formula	symmetry	theory	result
Ru4O3F9	P1	DFT (r2SCAN)	elastic stiffness constant C44 75.0 GPa; elastic stiffness constant C55 74.0 GPa; elastic stiffness constant C66 52.1 GPa; elastic stiffness constant C14 -39.6 GPa; elastic stiffness constant C15 5.9 GPa; elastic stiffness constant C16 -4.5 GPa
Y3AuN	Cmcm	DFT (r2SCAN)	elastic stiffness constant C11 167 GPa; elastic stiffness constant C12 62.8 GPa; elastic stiffness constant C13 65.4 GPa; elastic stiffness constant C22 146 GPa; elastic stiffness constant C23 64.8 GPa; elastic stiffness constant C33 142 GPa
Ba3GeN	C2/m	r2SCAN+rVV10	elastic stiffness constant C44 10.1 GPa; elastic stiffness constant C55 7.3 GPa; elastic stiffness constant C66 2.4 GPa; elastic stiffness constant C15 -11.4 GPa; elastic stiffness constant C25 -0.7 GPa; elastic stiffness constant C35 -5.2 GPa
La2TiCuAs2O2	P-4m2	DFT (r2SCAN)	elastic stiffness constant C11 171 GPa; elastic stiffness constant C12 52.3 GPa; elastic stiffness constant C13 55.6 GPa; elastic stiffness constant C33 110 GPa; elastic stiffness constant C44 36.7 GPa; elastic stiffness constant C66 62.7 GPa